Relaxed structures from a DFT study of N on Se's site in MgZnSe2 (P-4m2)

They can include metastable forms and reference structures, such as a clean host or a free molecule. Learned potentials proposed many of the starting structures, and made any amorphous part.

A periodic cell (Mg12NSe23Zn12, charge -1), relaxed in r2SCAN+rVV10:
48
Lattice="-4.0806 -8.1612 -5.8158 4.0806 -8.1612 5.8158 -8.1612 4.0806 5.8158" pbc="T T T"
Mg -4.067 -7.799 -5.509
Zn -5.678 -6.12 -3.229
Zn -2.487 -6.136 -3.211
Zn -2.049 -10.223 -2.873
Se -6.082 -8.094 -1.615
Se -2.082 -8.103 -1.603
Se -6.081 -4.154 -1.607
Se -2.083 -4.148 -1.607
Se -1.956 -12.255 -1.444
Mg -8.115 -8.15 -0.054
Mg -8.124 -4.083 -0.052
Mg -4.059 -12.258 0.003
Mg -4.086 -8.18 -0.028
Mg -0.051 -8.186 -0.036
Mg -4.086 -4.076 -0.026
Mg -0.047 -4.055 -0.047
Mg 0.006 -12.604 0.317
N 0.006 -14.284 1.456
Se 0.032 -10.253 1.5
Se -4.075 -10.201 1.537
Se -8.166 -6.13 1.512
Se -4.104 -6.133 1.529
Se 0.015 -6.119 1.505
Se -8.277 -2.067 1.515
Se -4.111 -2.04 1.521
Se 0.01 -1.987 1.489
Zn -1.997 -10.225 2.912
Zn -6.151 -6.168 2.946
Zn -2.037 -6.122 2.89
Zn 2.051 -6.112 2.947
Zn -6.204 -2.045 2.872
Zn -2.024 -2.018 2.897
Zn -6.108 -10.201 2.959
Zn 2.051 -10.178 2.96
Se -2.034 -8.162 4.293
Se -6.135 -4.085 4.289
Se -2.035 -4.074 4.288
Se -6.124 -0.002 4.281
Se -6.184 -12.222 4.37
Se -6.195 -8.186 4.385
Se 2.125 -8.132 4.373
Mg -4.088 -8.18 5.826
Mg 0.018 -8.126 5.826
Mg -4.083 -4.075 5.825
Se -4.063 -2.017 7.337
Se -4.05 -6.116 7.356
Se 0.107 -6.105 7.381
Zn -1.985 -6.081 8.747

A periodic cell (Mg12NSe23Zn12, charge +1), relaxed in r2SCAN+rVV10 with forces of up to 0.18 eV/Å left:
48
Lattice="-4.0806 -8.1612 -5.8158 4.0806 -8.1612 5.8158 -8.1612 4.0806 5.8158" pbc="T T T"
Se -6.074 -7.958 -1.698
Se -6.077 -4.147 -1.716
Se -2.008 -4.132 -1.482
Se -1.963 -8.18 -1.435
Se -1.879 -13.093 -0.772
Mg -8.094 -4.132 -0.158
Mg -8.093 -8.163 -0.089
Mg -0.249 -15.871 0.024
Mg -4.157 -8.122 -0.035
Mg -4.144 -4.112 -0.035
Mg 0.043 -3.962 0.107
N -0.899 -14.03 0.686
Se -8.048 -2.081 1.442
Se -4.11 -10.171 1.495
Se -0.007 -10.23 1.532
Se -8.058 -6.119 1.488
Se -4.08 -6.116 1.534
Se -4.02 -2.064 1.498
Se 0.001 -1.783 1.477
Se 0.069 -6.046 1.598
Zn -2.019 -14.154 2.346
Zn -10.123 -5.595 2.508
Zn -6.119 -10.204 2.926
Zn -2.069 -10.188 2.886
Zn -2.027 -6.082 2.897
Zn -6.011 -2.03 2.891
Zn -2.009 -1.931 2.948
Zn 2.088 -6.369 2.986
Zn -6.066 -6.105 2.992
Zn -9.545 -2.065 3.276
Se -2.052 -8.144 4.232
Se 1.961 -8.402 4.292
Se -6.109 -8.168 4.336
Se -6.071 -4.046 4.311
Se -1.975 -4.016 4.259
Se -6.146 -0.029 4.34
Se -6.238 -12.16 4.418
Mg -0.071 -8.156 5.816
Mg -4.03 -8.12 5.795
Mg -4.012 -4.047 5.831
Mg -8.029 -4.061 5.925
Mg -0.101 -4.162 5.968
Mg -7.896 -8.307 6.12
Se -4.107 -6.113 7.342
Se -0.271 -6.189 7.429
Se -4.079 -2.003 7.36
Zn -6.126 -6.236 8.674
Zn -2.206 -6.083 8.9

A periodic cell (Mg12NSe23Zn12, charge +3), relaxed in r2SCAN+rVV10 with forces of up to 0.12 eV/Å left:
48
Lattice="-4.0806 -8.1612 -5.8158 4.0806 -8.1612 5.8158 -8.1612 4.0806 5.8158" pbc="T T T"
Zn -6.099 -6.025 -3.266
Se -6.037 -7.994 -1.672
Se -6.085 -4.14 -1.638
Se -2.022 -8.129 -1.506
Se -2.053 -4.028 -1.487
Se -1.866 -13.625 -0.63
Mg -8.086 -8.084 -0.153
Mg -8.108 -4.104 -0.093
Mg -4.139 -8.155 -0.002
Mg -4.166 -4.136 0.021
Mg 0.027 -3.922 0.052
Mg -0.108 -15.869 0.207
N -0.85 -14.015 0.887
Se -0.04 -6.078 1.426
Se -4.05 -10.231 1.491
Se -0.036 -10.192 1.544
Se -8.082 -6.121 1.501
Se -4.002 -2.076 1.507
Se -8.067 -2.019 1.453
Se -0.033 -1.797 1.46
Se -4.082 -6.155 1.552
Zn -10.149 -5.555 2.459
Zn -2.048 -6.129 2.903
Zn -6.018 -2.019 2.875
Zn -6.031 -10.214 2.966
Zn -2.09 -10.218 2.965
Zn -6.085 -6.104 2.974
Zn -2.008 -1.937 2.954
Zn -9.54 -1.991 3.295
Se -1.878 -4.059 4.201
Se -6.167 -8.167 4.348
Se -2.076 -8.152 4.254
Se -6.061 -4.045 4.277
Se -6.161 -0.043 4.344
Se 1.865 -7.719 4.372
Se -6.251 -12.127 4.462
Mg -3.952 -4.056 5.685
Mg -4.067 -8.07 5.797
Mg -8.083 -4.115 5.772
Mg -0.235 -8.142 5.962
Mg -0.19 -4.251 6.05
Mg -7.788 -8.352 6.257
Se -3.888 -1.996 7.207
Se -4.062 -6.016 7.364
Se -0.262 -6.2 7.57
Zn -6.024 -2.359 8.058
Zn -6.104 -6.431 8.439
Zn -2.21 -6.071 9.004

A periodic cell (Mg12NSe23Zn12, charge +2, atomic moments summing to 0.6 μB), relaxed in r2SCAN+rVV10:
48
Lattice="-4.0806 -8.1612 -5.8158 4.0806 -8.1612 5.8158 -8.1612 4.0806 5.8158" pbc="T T T"
Zn -6.138 -6.002 -3.36
Se -6.064 -7.968 -1.701
Se -6.073 -4.137 -1.698
Se -2.008 -4.076 -1.48
Se -1.967 -8.131 -1.447
Se -1.939 -13.28 -0.689
Mg -8.101 -8.131 -0.113
Mg -8.098 -4.124 -0.137
Mg -0.21 -15.921 0.035
Mg -4.146 -8.104 -0.037
Mg -4.134 -4.126 -0.018
Mg 0.049 -3.958 0.106
N -0.963 -14.048 0.713
Se -8.058 -2.053 1.428
Se -0.029 -10.26 1.501
Se -4.079 -10.153 1.494
Se -8.064 -6.119 1.492
Se -4.018 -2.075 1.502
Se 0.008 -1.782 1.485
Se -4.075 -6.125 1.55
Se 0.087 -6.053 1.592
Zn -10.114 -5.56 2.513
Zn -6.076 -10.202 2.929
Zn -2.06 -10.188 2.896
Zn -2.015 -6.102 2.893
Zn -6.021 -2.019 2.88
Zn -2.011 -1.938 2.936
Zn -6.076 -6.087 2.984
Zn -9.516 -2.01 3.288
Se -2.062 -8.149 4.232
Se -1.952 -4.028 4.233
Se 1.94 -8.335 4.29
Se -6.139 -8.172 4.328
Se -6.076 -4.035 4.298
Se -6.155 -0.026 4.332
Se -6.233 -12.146 4.415
Mg -0.118 -8.181 5.839
Mg -4.046 -8.093 5.788
Mg -4.002 -4.056 5.779
Mg -8.036 -4.07 5.898
Mg -0.19 -4.147 6.031
Mg -7.815 -8.363 6.18
Se -4.115 -6.081 7.344
Se -4.005 -2.001 7.312
Se -0.273 -6.202 7.443
Zn -6.146 -6.2 8.649
Zn -5.99 -2.337 8.626
Zn -2.223 -6.079 8.911

A periodic cell (Mg12NSe23Zn12, charge +1), relaxed in r2SCAN+rVV10:
48
Lattice="-4.0806 -8.1612 -5.8158 4.0806 -8.1612 5.8158 -8.1612 4.0806 5.8158" pbc="T T T"
Zn -1.995 -10.271 -2.779
Zn -2.501 -6.119 -2.738
Zn -6.691 -6.109 -2.546
Se -6.148 -8.166 -1.488
Se -2.07 -8.15 -1.469
Se -2.082 -4.076 -1.469
Se -6.142 -4.042 -1.489
Se -1.829 -12.291 -1.343
Mg -8.326 -4.103 -0.142
Mg -4 -12.213 -0.041
Mg -0.026 -8.173 0.088
Mg -8.216 -8.142 0.071
Mg -4.09 -8.148 0.062
Mg -4.095 -4.099 0.061
Mg -0.039 -4.062 0.09
Mg -11.882 -3.76 0.24
Se -9.142 -2.017 1.098
Se -4.07 -10.215 1.513
Se -8.219 -6.04 1.491
Se -4.043 -2.028 1.542
Se 0.06 -10.293 1.563
Se -4.044 -6.111 1.565
Se 0.058 -6.117 1.615
Se 0.091 -1.942 1.569
Zn -6.148 -10.222 2.829
Zn -2.023 -10.18 2.843
Zn -6.158 -6.069 2.789
Zn -1.955 -2.052 2.89
Zn 2.052 -10.13 3.017
Zn -1.995 -6.121 2.959
Zn 2.101 -6.124 3.035
Zn -5.696 -2.037 3.256
Se -6.192 -12.323 4.1
Se -6.197 -8.112 4.081
Se -2.006 -8.203 4.316
Se -6.173 -4.105 4.295
Se -2.015 -4.061 4.31
Se -6.179 0.031 4.301
Se 2.249 -8.124 4.47
Mg -4.204 -8.118 5.595
Mg 0.084 -8.181 5.777
Mg -4.084 -4.126 5.821
Mg -7.794 -8.464 6.052
N -7.071 -10.193 6.959
Se -4.185 -6.205 7.274
Se -0.059 -6.13 7.277
Se -4.13 -2.068 7.302
Zn -2.158 -6.185 8.582

A periodic cell (Mg12NSe23Zn12, atomic moments summing to 0.6 μB), relaxed in r2SCAN+rVV10 with forces of up to 0.23 eV/Å left:
48
Lattice="-4.0806 -8.1612 -5.8158 4.0806 -8.1612 5.8158 -8.1612 4.0806 5.8158" pbc="T T T"
Zn -5.924 -6.117 -3.274
Se -6.105 -8.075 -1.638
Se -6.114 -4.166 -1.633
Se -2.051 -12.242 -1.514
Se -2.057 -8.192 -1.515
Se -2.056 -4.069 -1.523
Mg -8.119 -8.156 -0.06
Mg -8.153 -4.144 -0.093
Mg -4.151 -8.15 -0.011
Mg 0 -8.229 0.036
Mg -4.151 -4.121 -0.015
Mg 0.005 -4.017 0.029
Mg -0.109 -16.021 0.187
Mg -0.116 -12.539 0.193
N -0.524 -14.282 1.143
Se -8.08 -2.064 1.449
Se -0.006 -10.301 1.517
Se -4.111 -10.193 1.519
Se -8.151 -6.134 1.504
Se -4.129 -6.135 1.547
Se -0.021 -6.121 1.49
Se -4.049 -2.047 1.477
Se 0.015 -1.939 1.502
Zn -6.137 -10.195 2.939
Zn -2.05 -10.225 2.901
Zn -10.189 -6.163 2.869
Zn -2.057 -6.118 2.885
Zn 2.016 -6.108 2.903
Zn -6.046 -2.042 2.896
Zn -2.013 -2.014 2.902
Zn -6.162 -6.166 2.966
Zn -9.7 -2.054 3.205
Se -2.077 -8.166 4.265
Se 2.028 -8.142 4.302
Se -6.141 -4.08 4.293
Se -2.069 -4.068 4.264
Se -6.132 -0.002 4.289
Se -6.225 -12.204 4.372
Se -6.235 -8.192 4.383
Mg -4.12 -8.122 5.788
Mg -0.039 -8.13 5.797
Mg -4.092 -4.057 5.82
Mg -0.035 -4.075 5.798
Se -4.081 -6.106 7.344
Se -0.054 -6.1 7.337
Se -4.087 -2.01 7.331
Zn -6.128 -6.075 8.702
Zn -2.064 -6.075 8.781

A periodic cell (Mg24NSe47Zn24, charge -1), relaxed in r2SCAN+rVV10:
96
Lattice="0 8.1612 11.6317 8.1612 -12.2419 0 8.1612 12.2419 0" pbc="T T T"
Mg 8.162 -4.154 0.004
Mg 4.079 -4.088 0.006
Mg 12.242 -4.086 0.006
Mg 12.264 0.028 0.001
Mg 4.055 4.05 0.002
Mg 8.159 4.088 0.014
Mg 12.263 4.054 0.002
Mg 8.161 8.226 0.009
Mg 8.16 -11.867 0.291
Mg 8.161 -8.537 0.299
N 8.16 -10.204 1.453
Se 8.163 -6.22 1.502
Se 8.162 -2.076 1.51
Se 4.072 -2.039 1.521
Se 12.252 -2.038 1.522
Se 3.969 2.038 1.542
Se 8.159 2.036 1.536
Se 12.351 2.042 1.546
Se 4.072 6.11 1.526
Se 12.254 6.111 1.53
Se 8.166 6.155 1.526
Se 8.161 10.297 1.496
Zn 1.581 2.039 2.604
Zn 14.734 2.04 2.6
Zn 6.153 -6.164 2.919
Zn 10.176 -6.16 2.92
Zn 6.116 -2.052 2.897
Zn 10.207 -2.049 2.898
Zn 6.046 2.041 2.879
Zn 10.269 2.041 2.88
Zn 6.114 6.121 2.908
Zn 10.213 6.122 2.913
Zn 6.149 10.236 2.911
Zn 10.174 10.234 2.909
Se 2 0.074 4.212
Se 14.316 0.075 4.214
Se 1.998 4 4.225
Se 14.319 3.997 4.222
Se 6.129 -4.096 4.283
Se 10.201 -4.093 4.285
Se 6.111 -0.004 4.277
Se 10.208 -0.003 4.28
Se 6.103 4.077 4.295
Se 10.22 4.075 4.295
Se 6.121 8.171 4.287
Se 10.208 8.173 4.289
Mg 8.157 -8.15 5.788
Mg 8.164 -4.077 5.823
Mg 4.027 0.018 5.762
Mg 8.158 -0.007 5.806
Mg 12.29 0.019 5.765
Mg 4.019 4.053 5.787
Mg 8.159 4.059 5.809
Mg 12.301 4.056 5.789
Mg 4.077 8.165 5.823
Mg 8.163 8.166 5.811
Mg 12.252 8.165 5.822
Mg 8.157 12.239 5.774
Se 8.164 -6.119 7.349
Se 8.163 -2.036 7.346
Se 8.16 2.023 7.35
Se 4.048 6.112 7.342
Se 8.161 6.113 7.33
Se 12.278 6.114 7.344
Se 4.077 10.224 7.333
Se 8.162 10.209 7.336
Se 12.248 10.225 7.332
Se 8.16 14.281 7.33
Se 4.093 2.022 7.354
Se 12.228 2.024 7.353
Zn 6.108 6.106 8.709
Zn 10.215 6.106 8.708
Zn 6.117 10.203 8.72
Zn 10.208 10.203 8.719
Zn 6.123 14.28 8.72
Zn 10.198 14.279 8.718
Zn 6.124 -2.03 8.759
Zn 10.201 -2.031 8.76
Zn 6.138 1.985 8.767
Zn 10.184 1.984 8.764
Zn 2.016 6.17 8.773
Zn 14.311 6.172 8.774
Se 2.038 4.084 10.107
Se 6.121 4.067 10.104
Se 10.202 4.067 10.102
Se 14.285 4.085 10.108
Se 6.111 8.152 10.1
Se 10.212 8.152 10.099
Se 6.117 12.24 10.117
Se 10.204 12.24 10.116
Se 6.198 -0.03 10.187
Se 10.123 -0.031 10.186
Se 1.965 8.197 10.177
Se 14.355 8.199 10.177
Mg 4.056 8.186 11.63
Mg 8.162 8.152 11.629

A periodic cell (Mg24NSe47Zn24, charge +1), relaxed in r2SCAN+rVV10 with forces of up to 0.14 eV/Å left:
96
Lattice="0 8.1612 11.6317 8.1612 -12.2419 0 8.1612 12.2419 0" pbc="T T T"
Mg 4.029 -4.099 0.014
Mg 8.218 -4.115 0.016
Mg 12.248 -4.09 0.001
Mg 16.06 0.381 0.031
Mg 8.201 4.125 0.007
Mg 8.133 8.291 0.023
Mg 12.16 3.957 0.143
Mg 8.466 -8.349 0.353
N 7.294 -9.995 0.705
Se 8.155 -2.059 1.524
Se 12.218 -2.078 1.548
Se 4.086 -2.043 1.511
Se 12 1.895 1.549
Se 4.095 2.036 1.468
Se 8.104 2.049 1.505
Se 4.108 6.112 1.533
Se 12.259 6.095 1.512
Se 8.167 6.192 1.512
Se 8.159 10.415 1.471
Se 8.191 -6.149 1.554
Zn 14.315 2.109 2.353
Zn 10.179 10.198 2.835
Zn 6.126 -6.136 2.932
Zn 10.241 -6.056 2.894
Zn 6.12 -2.056 2.904
Zn 10.189 -2.059 2.924
Zn 6.131 2.049 2.919
Zn 10.206 6.142 2.89
Zn 6.149 6.15 2.922
Zn 6.14 10.269 2.885
Zn 10.059 1.979 2.988
Zn 2.581 2.014 3.287
Se 14.331 0.162 4.096
Se 14.307 3.959 4.108
Se 6.11 -4.087 4.292
Se 10.194 -4.087 4.33
Se 2.074 -0.044 4.342
Se 6.099 -0.001 4.286
Se 2.023 4.098 4.279
Se 6.087 4.088 4.306
Se 10.173 4.08 4.258
Se 6.123 8.208 4.27
Se 10.206 8.191 4.266
Se 10.139 -0.053 4.353
Mg 12.308 0.023 5.698
Mg 12.275 4.007 5.692
Mg 8.137 -4.092 5.834
Mg 16.251 4.028 5.759
Mg 4.056 4.148 5.849
Mg 8.165 4.076 5.792
Mg 4.096 8.186 5.82
Mg 8.16 8.163 5.789
Mg 12.234 8.165 5.826
Mg 8.093 12.261 5.758
Mg 4.132 -0.071 5.89
Mg 8.101 -0.081 5.856
Se 12.212 6.044 7.239
Se 8.127 -6.179 7.291
Se 4.061 2.042 7.345
Se 8.202 2.008 7.343
Se 12.251 2.014 7.303
Se 8.117 6.112 7.314
Se 4.082 10.25 7.308
Se 8.152 10.22 7.297
Se 8.173 14.266 7.323
Se 8.109 -2.084 7.416
Se 4.023 6.165 7.386
Se 12.286 10.169 7.442
Zn 6.144 2.528 8.429
Zn 14.231 5.914 8.633
Zn 10.189 6.099 8.648
Zn 10.213 -2.044 8.719
Zn 6.099 6.192 8.716
Zn 6.114 10.202 8.69
Zn 10.166 10.189 8.718
Zn 6.125 14.221 8.696
Zn 6.129 -2.377 8.848
Zn 10.263 2.038 8.76
Zn 1.946 6.178 8.756
Zn 10.156 14.313 8.766
Se 10.113 8.123 10.049
Se 10.216 -0.014 10.141
Se 2.008 4.116 10.114
Se 10.217 4.09 10.086
Se 14.172 7.826 10.112
Se 6.066 8.19 10.111
Se 6.175 12.211 10.097
Se 10.255 12.247 10.097
Se 6.119 16.213 10.105
Se 6.125 4.156 10.17
Se 1.883 8.219 10.164
Se 6.315 -0.883 10.858
Mg 3.989 8.121 11.584
Mg 8.114 8.147 11.63
Mg 12.121 8.076 11.597
Mg 4.138 12.28 11.594

A periodic cell (Mg24NSe47Zn24, charge +3), relaxed in r2SCAN+rVV10 with forces of up to 0.12 eV/Å left:
96
Lattice="0 8.1612 11.6317 8.1612 -12.2419 0 8.1612 12.2419 0" pbc="T T T"
Mg 4.064 -4.132 0.013
Mg 12.23 -4.084 0.002
Mg 8.099 -0.024 0.012
Mg 8.18 8.256 0.033
Mg 11.982 -0.013 0.119
Mg 12.136 3.876 0.224
Mg 8.136 -11.89 0.28
Mg 8.771 -8.467 0.665
N 7.449 -10.015 0.998
Se 4.086 2.049 1.438
Se 8.174 -6.187 1.519
Se 4.096 -2.074 1.506
Se 8.176 -2.082 1.51
Se 12.264 -2.07 1.532
Se 8.139 2.046 1.505
Se 12.305 6.047 1.498
Se 4.135 6.103 1.495
Se 8.163 6.156 1.484
Se 8.14 10.36 1.498
Se 12.068 1.908 1.719
Zn 14.366 2.062 2.628
Zn 10.265 -6.045 2.829
Zn 10.206 6.1 2.833
Zn 10.205 10.168 2.831
Zn 6.147 -6.174 2.94
Zn 6.14 -2.069 2.874
Zn 10.207 -2.043 2.893
Zn 6.14 2.069 2.885
Zn 6.157 6.132 2.919
Zn 6.136 10.238 2.939
Zn 10.039 2.002 3.052
Zn 2.596 2.008 3.272
Se 6.105 -0.004 4.231
Se 14.34 0.1 4.192
Se 14.32 3.992 4.225
Se 2.027 4.103 4.229
Se 10.17 8.143 4.211
Se 6.133 -4.104 4.265
Se 10.26 -4.093 4.265
Se 10.172 -0.061 4.348
Se 2.038 -0.042 4.291
Se 6.086 4.08 4.299
Se 10.173 4.107 4.289
Se 6.124 8.179 4.275
Mg 8.207 -4.113 5.717
Mg 12.244 4.017 5.746
Mg 12.197 8.117 5.678
Mg 4.119 -0.005 5.783
Mg 8.104 -0.016 5.783
Mg 12.293 0.03 5.756
Mg 4.052 4.149 5.834
Mg 8.152 4.08 5.801
Mg 8.16 8.146 5.787
Mg 4.109 8.18 5.833
Mg 8.13 12.269 5.813
Mg 8.16 16.284 5.791
Se 12.143 10.162 7.247
Se 8.173 -6.114 7.318
Se 8.27 -2.075 7.287
Se 4.085 2.04 7.328
Se 8.191 2.006 7.35
Se 8.116 6.11 7.33
Se 12.198 6.117 7.284
Se 4.083 10.242 7.332
Se 8.166 10.202 7.298
Se 12.251 2.025 7.354
Se 4.027 6.156 7.394
Se 8.207 14.287 7.357
Zn 6.126 -2.496 8.093
Zn 6.141 2.554 8.394
Zn 14.255 5.623 8.369
Zn 10.142 6.072 8.7
Zn 6.1 6.196 8.734
Zn 6.131 10.203 8.686
Zn 6.147 14.237 8.703
Zn 10.292 -2.057 8.809
Zn 10.233 2.025 8.77
Zn 2.007 6.143 8.809
Zn 10.122 10.166 8.753
Zn 10.214 14.3 8.763
Se 2.037 4.085 10.129
Se 6.127 4.137 10.146
Se 10.213 4.067 10.095
Se 10.119 8.116 10.069
Se 6.077 8.201 10.111
Se 6.22 12.224 10.075
Se 10.33 12.216 10.09
Se 6.134 16.286 10.129
Se 10.178 -0.027 10.184
Se 1.889 8.198 10.203
Se 14.139 8.633 10.287
Se 6.473 -1.378 11.095
Mg 4.18 12.285 11.546
Mg 8.201 4.029 11.627
Mg 4.024 8.101 11.599
Mg 8.243 12.26 11.617

A periodic cell (Mg24NSe47Zn24, atomic moments summing to 0.6 μB), relaxed in r2SCAN+rVV10:
96
Lattice="0 8.1612 11.6317 8.1612 -12.2419 0 8.1612 12.2419 0" pbc="T T T"
Mg 8.162 -4.155 0.003
Mg 8.156 4.106 0.001
Mg 8.163 8.233 0.006
Mg 8.075 -11.941 0.2
Mg 8.072 -8.461 0.197
N 7.691 -10.201 1.185
Se 8.167 -6.223 1.505
Se 8.163 -2.084 1.516
Se 4.093 -2.05 1.52
Se 12.254 -2.038 1.525
Se 4.148 2.042 1.49
Se 8.195 2.042 1.514
Se 12.244 2.035 1.488
Se 4.094 6.121 1.522
Se 12.252 6.107 1.524
Se 8.164 6.164 1.518
Se 8.168 10.303 1.506
Zn 14.503 2.046 2.571
Zn 6.141 -6.162 2.914
Zn 10.2 -6.1 2.864
Zn 6.133 -2.063 2.911
Zn 10.209 -2.05 2.894
Zn 6.199 2.04 2.922
Zn 10.243 2.038 2.91
Zn 6.132 6.134 2.91
Zn 10.208 6.118 2.896
Zn 6.143 10.236 2.911
Zn 10.2 10.168 2.864
Zn 2.513 2.039 3.209
Se 14.306 0.087 4.196
Se 14.309 3.989 4.206
Se 6.123 -4.106 4.286
Se 10.198 -4.096 4.285
Se 2.042 -0.022 4.296
Se 6.127 -0.008 4.29
Se 10.209 -0.011 4.281
Se 2.043 4.1 4.306
Se 6.117 4.085 4.3
Se 10.212 4.081 4.289
Se 6.115 8.178 4.284
Se 10.197 8.162 4.284
Mg 8.157 -4.079 5.816
Mg 8.178 -0.018 5.823
Mg 12.285 0.02 5.765
Mg 12.287 4.033 5.78
Mg 8.176 4.067 5.824
Mg 16.27 4.073 5.807
Mg 12.242 8.13 5.812
Mg 4.077 8.184 5.818
Mg 8.152 8.162 5.81
Mg 8.107 12.27 5.796
Mg 4.106 -0.029 5.85
Mg 4.1 4.122 5.87
Se 8.16 -6.124 7.332
Se 4.091 2.038 7.34
Se 8.159 2.021 7.349
Se 8.153 6.117 7.335
Se 12.265 6.081 7.328
Se 4.063 10.231 7.332
Se 8.149 10.221 7.313
Se 12.239 10.169 7.343
Se 8.156 14.29 7.339
Se 8.156 -2.052 7.352
Se 12.226 2.015 7.359
Se 4.059 6.165 7.38
Zn 6.113 -2.052 8.749
Zn 6.124 6.123 8.737
Zn 10.211 6.086 8.7
Zn 14.295 6.131 8.745
Zn 6.109 10.212 8.7
Zn 10.186 10.2 8.713
Zn 6.114 14.281 8.724
Zn 10.199 14.3 8.712
Zn 10.194 -2.032 8.756
Zn 6.133 2.011 8.752
Zn 10.181 1.987 8.762
Zn 2.001 6.175 8.769
Se 6.134 -0.023 10.131
Se 2.039 4.097 10.104
Se 6.123 4.073 10.106
Se 10.202 4.057 10.107
Se 14.29 4.078 10.109
Se 10.183 8.139 10.072
Se 6.11 8.178 10.104
Se 14.301 8.162 10.132
Se 6.112 12.238 10.109
Se 10.18 12.252 10.083
Se 10.108 -0.035 10.191
Se 1.947 8.202 10.184
Mg 4.08 4.062 11.629
Mg 12.245 4.09 11.629
Mg 4.05 8.125 11.598
Mg 8.159 8.137 11.63
Mg 12.225 8.161 11.604
Mg 12.224 12.233 11.607
Mg 4.051 12.275 11.598

A periodic cell (Mg24NSe47Zn24, charge +2, atomic moments summing to 0.6 μB), relaxed in r2SCAN+rVV10 with forces of up to 0.10 eV/Å left:
96
Lattice="0 8.1612 11.6317 8.1612 -12.2419 0 8.1612 12.2419 0" pbc="T T T"
Mg 4.026 -4.107 0.021
Mg 8.201 -4.13 0.008
Mg 12.24 -4.098 0.016
Mg 12.096 -0.113 0.002
Mg 8.109 -0.024 0.011
Mg 8.203 4.122 0.009
Mg 8.138 8.272 0.045
Mg 16.139 0.301 0.086
Mg 12.107 3.958 0.231
Mg 8.586 -8.43 0.47
N 7.263 -10.045 0.785
Se 8.172 -6.19 1.538
Se 4.091 -2.056 1.523
Se 8.166 -2.079 1.524
Se 4.097 2.035 1.462
Se 8.109 2.048 1.507
Se 4.115 6.097 1.53
Se 12.26 6.1 1.548
Se 8.168 6.178 1.527
Se 8.173 10.383 1.516
Se 12.237 -2.096 1.571
Se 12.016 1.864 1.593
Zn 14.288 2.064 2.513
Zn 10.245 -6.067 2.873
Zn 6.132 -2.071 2.897
Zn 10.191 -2.066 2.927
Zn 6.137 2.054 2.923
Zn 6.15 6.139 2.932
Zn 10.192 6.125 2.921
Zn 6.149 10.237 2.921
Zn 10.21 10.169 2.874
Zn 6.129 -6.15 2.953
Zn 10.038 1.973 3.009
Zn 2.612 1.99 3.3
Se 14.346 0.129 4.144
Se 14.301 3.963 4.156
Se 6.121 -4.096 4.298
Se 10.213 -4.107 4.309
Se 6.105 -0.009 4.272
Se 2.003 4.08 4.256
Se 6.085 4.087 4.311
Se 10.17 4.068 4.278
Se 6.135 8.189 4.291
Se 10.213 8.17 4.296
Se 2.085 -0.059 4.357
Se 10.156 -0.063 4.355
Mg 12.302 0.025 5.729
Mg 12.254 4.006 5.733
Mg 8.164 -4.118 5.811
Mg 8.103 -0.058 5.837
Mg 16.264 4.024 5.792
Mg 8.156 4.079 5.8
Mg 4.034 4.157 5.832
Mg 4.102 8.18 5.825
Mg 8.169 8.156 5.815
Mg 12.249 8.159 5.838
Mg 8.123 12.262 5.798
Mg 4.153 -0.074 5.889
Se 8.129 -6.17 7.314
Se 12.233 2.009 7.335
Se 4.03 2.053 7.329
Se 12.202 6.05 7.27
Se 8.112 6.105 7.329
Se 4.118 10.243 7.312
Se 8.189 10.214 7.315
Se 8.205 -2.087 7.383
Se 8.178 2.012 7.352
Se 4.023 6.163 7.386
Se 8.168 14.268 7.351
Se 12.325 10.173 7.472
Zn 6.109 2.592 8.376
Zn 14.226 5.926 8.636
Zn 6.24 -2.471 8.695
Zn 10.286 -2.061 8.747
Zn 10.171 6.089 8.68
Zn 6.093 6.202 8.723
Zn 6.149 10.209 8.693
Zn 6.114 14.244 8.708
Zn 10.23 2.044 8.767
Zn 1.961 6.166 8.763
Zn 10.186 10.19 8.756
Zn 10.158 14.322 8.788
Se 2.004 4.118 10.131
Se 10.213 4.079 10.105
Se 10.115 8.12 10.068
Se 6.079 8.2 10.111
Se 6.182 12.225 10.095
Se 10.278 12.248 10.118
Se 6.116 16.246 10.13
Se 10.19 -0.031 10.157
Se 6.109 4.162 10.164
Se 14.189 7.861 10.159
Se 1.906 8.212 10.184
Se 6.315 -1.099 10.998
Mg 4.018 8.107 11.599
Mg 4.149 12.277 11.584
